First-principles data

According to GGA-PBEsol, AuBaNiP in #129 has a formation energy from the elements of -0.75 eV/atom. According to GGA-PBEsol, the point defect Pt(Ag) in AgBiCu₄ in #216 (on 1 of 4 sublattice sites) (remark: doubtful) has an electronic density of states near the Fermi level (within about 0.4 eV) of 0.294 states/eV per atom. According to HSEsol, the neutral point defect Auᵢ in Au₄In₉Pd₁₁ in #65 (48-site supercell) has an electronic density of states near the Fermi level (within about 0.4 eV) of 0.275 states/eV per atom. According to r²SCAN, the neutral point defect Ge(Ni) in Ge₂HfNi₂ in #139 (25-site supercell) has an electronic density of states near the Fermi level (within about 0.4 eV) of 0.384 states/eV per atom. At the HSE level, NaAgIn2Te4 in I-42m shows a cell volume per atom of 36.1 Å^3/atom. At the r²SCAN level, the point defect Ce(Sc) in wolframite-type scandium tantalate in #13 (on 1 of 4 sublattice sites) shows a theoretical widest band gap in the vicinity of the Fermi level of 4.019 eV and a theoretical electronic gap between occupied and empty levels of 0.427 eV. According to r²SCAN, the (10-10) surface of MgZr6Bi2 in P-62m (20.2 Å film) has a WF of 3.48 eV. According to r²SCAN, a neutral Sc vacancy in Sc3IrO6 in R-3 (40-atom cell) (remark: doubtful: two programs disagree under PBEsol) has a total magnetization of the cell of 3 μ_B. At the PET-OMat-S+D3(BJ) (machine-learned potential) level, Br substituting for Te in Sb2Se2Te in R-3m (1 in 7) shows a substitutional energy of -0.94 eV. At the MS1 level, a 2D sheet of MoS₅SeTa₂ in #8 (2-layer stack) (remark: doubtful) shows a WF of 5.93 eV. According to r²SCAN, the point defect Si(Al) in AlNbPd₂ in #123 (on 1 of 8 sublattice sites) (remark: doubtful: the average over energy may be far from the value at the Fermi level itself, and can even change the other way) has an electronic density of states near the Fermi level (within about 0.4 eV) of 0.589 states/eV per atom. According to r2SCAN-L, a 2D sheet of Ga₄SSe₃ in #12 (3-layer stack) has a conduction-band effective mass of 0.21 m_0. At the GGA-PBEsol level, the neutral point defect Al(Zr) in Al₃Ir₂RhZr₃ in #157 (27-atom supercell, referenced to the pure elements) shows a defect formation enthalpy ΔHf of 0.99 eV. At the SOGGA level, the point defect Rh(Fe) (next to 4 Fe and 4 Ge) in inverse Heusler CoFe₂Ge (on 1 of 16 sublattice sites) shows an electronic density of states near the Fermi level (within about 0.4 eV) of 0.642 states/eV per atom, a spin polarization around the Fermi energy of -9.57 %, a total magnetization of the cell of 41.03 μ_B and a largest local magnetic moment (spin contribution) of 2.714 μ_B. At the r²SCAN level, a neutral O interstitial in Sr2ScRuO6 in R-3 (30-atom cell) (remark: not the ground state) shows a displacement d_max of the most displaced host atom of 0.893 Å. At the HSE12s level, Cl₆CrRbV in #149 (remark: doubtful) shows a conduction-band effective mass of 6.32 m_0. According to r²SCAN, the point defect Bi(Sn) (site 1 of 2) in AsS₂Sn₆Te₃ in #12 (on 1 of 18 sublattice sites) (remark: doubtful: it includes the strain energy of another functional's geometry) has a substitutional energy of 0.05 eV. At the PET-OMat-S (machine-learned potential) level, Al₂Mn₂V₃ in #166 (remark: without LO-TO splitting) shows a top zone-centre optical mode of 368 cm^-1. According to DFT-LDA, the (11-20) surface of Ti2In in P63/mmc (7.0 Å film) has an electronic density of states near the Fermi level (within about 0.2 eV) of 1.727 states/eV per atom. According to optB88-vdW, the point defect Al(Ga) in Au₆Ba₂GaZn in #166 (on 1 of 4 sublattice sites) has an electronic density of states near the Fermi level (within about 0.4 eV) of 0.388 states/eV per atom. According to rev-vdW-DF2, Ge substituting for C (site 1 of 2) in Si6C in R3m (1 in 8) (remark: doubtful: it includes the strain energy of another functional's geometry) has a substitutional energy of -1.86 eV. According to r²SCAN, In substituting for Mg in MgRhPdZn in F-43m (1 in 8) (remark: doubtful) has a substitutional energy of 0.06 eV. At the HSE12 level, the point defect Sn(Si) (site 2 of 2) in CGe₉Si₂ in #156 (on 1 of 6 sublattice sites) shows an electronic density of states near the Fermi level (within about 0.4 eV) of 0.045 states/eV per atom. According to r²SCAN, a neutral Ag vacancy (site 4 of 4) in Ag9Ga2Sn in P4/mmm (24-atom cell, from the pure elements) (remark: doubtful) has a defect formation enthalpy ΔHf of 0.43 eV. At the r2SCAN+rVV10 level, a 2D sheet of MoTe₄W in #35 (2-layer stack) shows a mean nearest-neighbor separation of 2.720 Å, an out-of-plane distance between the outermost atoms of 10.87 Å and a mean interlayer d-spacing of 7.278 Å. According to MACE-MPA-0 (machine-learned potential), the neutral point defect Bᵢ in MoSi₄Ti₃ in #36 (32-atom supercell, referenced to the pure elements) has a defect formation enthalpy ΔHf of 0.71 eV. According to r2SCAN+D3(BJ), Cl substituting for Te (3-fold site) in a sheet of As2Te3 (16.7% Cl) (remark: doubtful: the moment doesn't fit the electron count, so bands are partly filled on this k-mesh) has a total magnetization of the cell of 0.668 μ_B and a largest local magnetic moment (spin contribution) of 0.186 μ_B. According to GGA-PBEsol, CeAgAs2 in P4/nmm has a formation energy from the elements of -0.79 eV/atom. At the LAK level, the (001) surface of huanzalaite (magnesium tungstate) (4.9 Å thick film) shows an ionization potential of 8.20 eV. According to HSE, F substituting for O (site 3 of 4) in SrB4O7 in Pmn21 (1 in 28) has a lattice parameter along the a axis of 10.79 Å, a unit-cell parameter b of 4.505 Å, a c-axis length of 4.216 Å, a doped-site bond distance d_avg, averaged over the 2 nearest neighbours of 1.800 Å and a volumetric strain based on volume per atom of 1.979 %. At the HSE level, Ca₂O₄V in #55 shows a formation energy from the elements of -2.91 eV/atom. At the SCAN+rVV10 level, the point defect Cl(B) in BY in #166 (on 1 of 14 sublattice sites) shows an electronic density of states near the Fermi level (within about 0.4 eV) of 0.597 states/eV per atom.